{"formula": "bare TiN(100) vs. amorphous Al2O3 (7.2 OH nm⁻²)", "case": "initial uptake of Mo(C6H6)2 after the inhibitor bis(dimethylamino)dimethylsilane (100 Pa; a full layer wherever it stays), P_prec = 10 Pa", "xc": "transition-state theory on optB88-vdW//r²SCAN+rVV10 (no better than guessing on published processes)", "remark": "r2SCAN+rVV10 missed its lab check on sticking probabilities; first steps on ideal surfaces, not a film's selectivity; one patch of a glass that a learned potential made; the slab has a lower form; this approach missed its lab check on selectivity; uptake on TiN(100) is rough", "log₁₀ of the uptake selectivity ratio, TiN(100) over Al2O3, at 150 °C": 3.9}